DFT results

| Formula | Space group | System | Method | Result | measured |
|---|---|---|---|---|---|
| Mg3Au2Zn | P4/mmm | - | r²SCAN | density of states within about 0.2 eV of the Fermi level 0.262 states/eV per atom; Drude plasma energy (mean over directions) 7.858 eV; Drude plasma energy (in the basal plane) 8.140 eV; Drude plasma energy (along c) 7.261 eV; resistivity times mean free path, ρλ (mean over directions) 10.22 10⁻¹⁶ Ω m²; resistivity times mean free path, ρλ (in the basal plane) 9.733 10⁻¹⁶ Ω m² | - |
| wurtzite InSb | - | under uniaxial strain of -0.75% in the [0001] direction | HSE | calculated smallest direct gap 0.393 eV; energy relative to the unstrained cell 0.516 meV/atom; uniaxial stress, positive in tension -0.623 GPa | unstrained InSb (zincblende, F-43m): band gap = 0.18 eV (298 K) |
| Sb2GaP3 | R3 | - | r²SCAN | volume 25.4 Å³ per atom | - |
| SrAsH | P21/m | -1.6% biaxial strain in the (010) plane | r²SCAN | lowest optical phonon at the zone centre (negative if imaginary) 65.15 cm⁻¹ | - |